formula	case	theory	remark	result
(100)-oriented Si slab with a 2×1 reconstruction and every dimer atom singly terminated by Cl	one impact of a neutral 25 eV Cl atom, incident along the normal, on a line that passes 1.91 Å from Si 1.2 Å below the top and 0.14 Å from Si 2.5 Å below the top, slab at 0 K, depths below the host's highest atom, negative above it	r2SCAN molecular dynamics	one trajectory, not a mean	kinetic energy (KE) of the substrate atoms at a simulation time of 0.8 fs 0.00 eV; kinetic energy (KE) of the substrate atoms at a simulation time of 6.1 fs 0.00 eV; kinetic energy (KE) of the substrate atoms at a simulation time of 11.5 fs 0.01 eV; kinetic energy (KE) of the substrate atoms at a simulation time of 16.9 fs 0.02 eV; kinetic energy (KE) of the substrate atoms at a simulation time of 22.4 fs 0.05 eV; kinetic energy (KE) of the substrate atoms at a simulation time of 27.9 fs 0.12 eV
rearranged form of amorphous Si3N4 with NH2 and NH	one impact of a neutral 5 eV O atom, incident along the normal, on a line that passes 1.12 Å from N 4.2 Å below the top and 0.41 Å from Si 5.2 Å below the top, slab at 0 K, depths below the host's highest atom, negative above it	r2SCAN molecular dynamics	the total energy wasn't well conserved; one trajectory, not a mean; a learned potential made the glass	kinetic energy (KE) of the substrate atoms at a simulation time of 1.2 fs 0.00 eV; kinetic energy (KE) of the substrate atoms at a simulation time of 9.2 fs 0.00 eV; kinetic energy (KE) of the substrate atoms at a simulation time of 17.2 fs 0.01 eV; kinetic energy (KE) of the substrate atoms at a simulation time of 25.2 fs 0.02 eV; kinetic energy (KE) of the substrate atoms at a simulation time of 33.1 fs 0.03 eV; kinetic energy (KE) of the substrate atoms at a simulation time of 41 fs 0.10 eV
rearranged form of amorphous SiO2 with F	one impact of a neutral 35 eV Ar atom, incident along the normal, aimed at a point 0.1 Å from the highest atom, which is F, on a line that passes 0.10 Å from F 0.8 Å above the top and 1.02 Å from Si 0.4 Å below the top, slab at 0 K, depths below the host's highest atom, negative above it	r2SCAN molecular dynamics	the total energy wasn't well conserved; one trajectory, not a mean; a learned potential made the glass	kinetic energy (KE) of the substrate atoms at a simulation time of 1 fs 0.00 eV; kinetic energy (KE) of the substrate atoms at a simulation time of 6 fs 0.00 eV; kinetic energy (KE) of the substrate atoms at a simulation time of 11 fs 0.06 eV; kinetic energy (KE) of the substrate atoms at a simulation time of 16.6 fs 3.90 eV; kinetic energy (KE) of the substrate atoms at a simulation time of 18 fs 7.07 eV; kinetic energy (KE) of the substrate atoms at a simulation time of 30.6 fs 24.07 eV
clean Mo(110) surface	one impact of a neutral 50 eV Ar atom, incident at 55° from the normal, on a line that passes 1.26 Å from Mo at the top and 1.00 Å from Mo at the top, slab at 0 K, depths below the host's highest atom, negative above it	r2SCAN molecular dynamics	one trajectory, not a mean	kinetic energy (KE) of the substrate atoms at a simulation time of 0.8 fs 0.00 eV; kinetic energy (KE) of the substrate atoms at a simulation time of 5 fs 0.00 eV; kinetic energy (KE) of the substrate atoms at a simulation time of 9.2 fs 0.00 eV; kinetic energy (KE) of the substrate atoms at a simulation time of 13.4 fs 0.00 eV; kinetic energy (KE) of the substrate atoms at a simulation time of 17.6 fs 0.00 eV; kinetic energy (KE) of the substrate atoms at a simulation time of 21.8 fs 0.00 eV
clean Si₀.₅Ge₀.₅(100) p(2x2) slab with tilted dimers	one impact of a neutral 15 eV Ar atom, incident along the normal, aimed at a point 0.1 Å from the highest atom, which is Ge, on a line that passes 0.09 Å from Ge at the top and 1.84 Å from Ge 1.7 Å below the top, slab at 0 K, depths below the host's highest atom, negative above it	r2SCAN molecular dynamics	one trajectory, not a mean	kinetic energy (KE) of the substrate atoms at a simulation time of 78.2 fs 10.47 eV; kinetic energy (KE) of the substrate atoms at a simulation time of 119.7 fs 6.07 eV; kinetic energy (KE) of the substrate atoms at a simulation time of 539.7 fs 2.77 eV
clean Ru(0001) surface	one impact of a neutral 5 eV Cl atom, incident along the normal, on a line that passes 0.77 Å from Ru at the top and 1.30 Å from Ru 2.0 Å below the top, slab at 0 K, depths below the host's highest atom, negative above it	r2SCAN molecular dynamics	the total energy wasn't well conserved; one trajectory, not a mean	kinetic energy (KE) of the substrate atoms at a simulation time of 61 fs 1.45 eV; kinetic energy (KE) of the substrate atoms at a simulation time of 73.5 fs 1.52 eV; kinetic energy (KE) of the substrate atoms at a simulation time of 131.1 fs 2.11 eV; kinetic energy (KE) of the substrate atoms at a simulation time of 190.3 fs 1.92 eV; kinetic energy (KE) of the substrate atoms at a simulation time of 238.2 fs 3.40 eV; kinetic energy (KE) of the substrate atoms at a simulation time of 369 fs 2.35 eV
clean Cu(100) surface	one impact of a neutral 50 eV Ar atom, incident along the normal, on a line that passes 0.95 Å from Cu at the top and 1.75 Å from Cu at the top, slab at 0 K, depths below the host's highest atom, negative above it	r2SCAN molecular dynamics	one trajectory, not a mean	kinetic energy (KE) of the substrate atoms at a simulation time of 373.1 fs 8.32 eV; kinetic energy (KE) of the substrate atoms at a simulation time of 627.8 fs 7.25 eV
GaN(0001) covered with ¾ Cl per top-layer Ga	one impact of a neutral 25 eV Ar atom, incident along the normal, aimed at a point 0.1 Å from the highest atom, which is Cl, on a line that passes 0.13 Å from Cl 2.1 Å above the top and 0.40 Å from Ga at the top, slab at 0 K, depths below the host's highest atom, negative above it	r2SCAN molecular dynamics	the total energy wasn't well conserved; one trajectory, not a mean	kinetic energy (KE) of the substrate atoms at a simulation time of 60.6 fs 12.42 eV; kinetic energy (KE) of the substrate atoms at a simulation time of 79.4 fs 10.63 eV; kinetic energy (KE) of the substrate atoms at a simulation time of 98.4 fs 10.11 eV; kinetic energy (KE) of the substrate atoms at a simulation time of 118 fs 6.58 eV; kinetic energy (KE) of the substrate atoms at a simulation time of 160.1 fs 9.69 eV; kinetic energy (KE) of the substrate atoms at a simulation time of 494.4 fs 7.42 eV